crystal & space group & method & remark & result \\
\hline
Sn₂MoO₆ & No. 136 & HSEsol & - & max. atomic moment 1.06 Bohr magnetons; magnetization 0.00 T; E(lowest non-FM order) − E(FM) -12 meV per magnetic atom \\
ErFeSi & No. 129 & DFT-r2SCAN & 4f moments left out; the magnetic order is undecided & max. atomic moment 2.76 Bohr magnetons; magnetization 0.64 T; magnitude of the spin polarisation of the Fermi-level density of states 9 %; E(lowest non-FM order) − E(FM) 0.0 meV per magnetic atom \\